Computed values

Within r2SCAN+rVV10, the band of the O-H stretch of OH bonded to Si (one mode per cell) at the reacting site after the step In-O-H* + HfCl4 → In-O-HfCl3* + HCl (earlier: InMe3 binds at O-H and loses Me as CH4, then H2O replaces the grafted group's Me with OH, releasing CH4 (twice)) on α-cristobalite SiO2(101) surface with 4.9 single silanol groups per nm² (cell covering 1.6 square nanometres) (remark: the product may have lower forms) is found to have an avg. bond length (stretching bonds) of 0.961 Å and a Cartesian spring constant between the bonded atoms along the internuclear axis of 50.1 eV/Å².